Formula & Theory & Remark & Mass density [g/cm3] & Elastic modulus (E) [GPa] & avg. CN of cations & Average nearest-neighbor bond length [angstrom] & Formation energy per atom [eV/atom] \\
\hline
a-Ti0.41Sr0.31Zr0.28O1.69 & r²SCAN+rVV10 & a learned potential made the glass & 4.518 & 95.443 & 6.218 & 2.225 & -3.466 \\